DFT results

* orthorhombic CdSr3Ba2O6 in Pmm2: GGA-PBEsol (remark: doubtful) reciprocal of the direction-averaged inverse hole effective mass 0.903 m_e